Simulation summary

HSE06+D3 gives a sheet of InRhF6 (C2/m) (2 layers) a mean nearest-neighbour distance of 1.987 Å, a vertical height h between the lowest and highest atoms of 6.861 Å and a mean interlayer spacing ⟨d⟩ of 4.327 Å.

r²SCAN predicts that the (11-20) surface of CaYSeS (R3m) (5.9 Å film) has a theoretical electronic band gap of 0.00 eV.

GGA-PBEsol gives the (010) surface plane of Zr₂VN₃ (Immm, #71) (film thickness 6.7 Å) a surface energy σ of 1.42 J/m2.

r²SCAN gives a Se-on-As substitution (Se_As) (next to 2 Al and 2 B) in Al₂BAs₃ (Imm2, #44) (1/27 substitution) an a of 3.824 Å, a lattice parameter b of 11.41 Å, a c lattice constant of 5.433 Å, an avg. dopant–NN distance (4 neighbors) of 2.553 Å and a lattice volume change on a per-atom basis of 0.695 %.

PET-OMat-S (machine-learned potential) gives the (001) surface plane of CoPd₂ (Immm, #71) (film thickness 12.1 Å) a surface energy σ of 1.67 J/m2.

PET-OMat-S (machine-learned potential) gives the (111) surface of Ti6In2N (Fm-3m) (9.5 Å film) a surface energy σ of 1.50 J/m2.

mTASK gives the (001) surface of Ir2Co5 (C2/m) (5.6 Å film) a WF of 3.99 eV.

r²SCAN+SOC predicts that a neutral vacant B site (Va_B) in Y₃Ir₇B₂ (C2/m, #12) (simulation box of 36 atoms) has an electronic DOS in a window of about ±0.4 eV centered on the Fermi energy of 0.743 states/eV per atom.

HSE predicts that a neutral vacant Sr site (Va_Sr) in Sr₂HfPtO₆ (C2/m, #12) (simulation box of 30 atoms) has a largest local spin magnetic moment μ_spin of 0.272 μ_B.

r²SCAN predicts that a (100) slab of Sc₃SiSe (about 15 Å thick, orientation given in the ordered crystal's axes, with iron in place of the outermost scandium) has a theoretical electronic band gap of 0.00 eV.

B1WC gives CuZnP₂O₇ (C2/c, #15) a theoretical electronic band gap of 2.71 eV.

PET-OMAD-S (machine-learned potential) gives a Ga-on-Ge substitution (Ga_Ge) (site 2 of 3) in ZrNi₆Ge₆ (P3̄1m, #162) (1/18 substitution) a substitutional energy of -0.26 eV.

HSE gives a P-on-N substitution (P_N) (site 3 of 5) in InGa₅N₅Sb (P3m1, #156) (1/15 substitution) a substitutional energy of 0.88 eV.

EAM (force field) gives TiTa₂Mo (Immm, #71) a G_H of 70.72 GPa, a Young's modulus (Voigt–Reuss–Hill average) of 187.3 GPa, a Poisson's ratio (Voigt–Reuss–Hill average) of 0.324, a polycrystalline longitudinal sound velocity of 4.715 km s⁻¹, a S-wave velocity of the polycrystalline material of 2.405 km s⁻¹ and a Debye characteristic temperature from elastic data of 311.0 K.

optB88-vdW predicts that Nb₂VNi (Ama2, #40) has an electronic DOS in a window of about ±0.4 eV centered on the Fermi energy of 1.265 states/eV per atom.

TPSSh predicts that ZrTi₂Pt₂NiGe₃ (Cm, #8) has a theoretical electronic band gap of 1.04 eV.